Formula & Space group & Method & Computed band gap [eV] \\
\hline
trigonal Sr₂IrIn₆ & P-3m1 & DFT-r2SCAN & 0.00 \\
monoclinic Rb₂Y₂PuS₆ & C2/m & r²SCAN+rVV10 & 0.91 \\
orthorhombic MgMnGeO₄ & Imma & DFT-HSE06 & 1.76 \\
monoclinic ordered Rb₀.₄Li₀.₆Br & C2/m & DFT-HSE06 & 5.71 \\
cubic LiY₃S₄ & Pm-3m & DFT-HSE06 & 0.00 \\
C12H12Ag2CoN8 & P-421c & DFT-HSE06 & 4.43 \\
orthorhombic BaEuSn & Pnma & DFT-r2SCAN & 0.07 \\
tetragonal ZrTi₂Pt₄Sb₄ & I-42m & DFT-HSE06 & 1.56 \\
monoclinic Rb₂NaTiBr₆ & C2/m & DFT-HSE06 & 2.53 \\
hexagonal SrLa₅In₃ & P-62m & DFT-r2SCAN & 0.00 \\
monoclinic Tl₃Ac₂BiS₆ & C2/m & DFT-HSE06 & 1.97 \\
KAg3Cl4 & I-42m & r²SCAN+rVV10 & 1.30 \\